Simulation summary

Formula  Symmetry  Method  Peak n-type ZT at 600 K with the lattice thermal conductivity scaled from 300 K
CdIn2GeN4  I-42m  derived from AMSET without the carriers' screening of phonons (r2SCAN's bands fitted to HSE06's, with spin-orbit coupling), and from the phonons' Boltzmann equation (r2SCAN+rVV10)  0.0173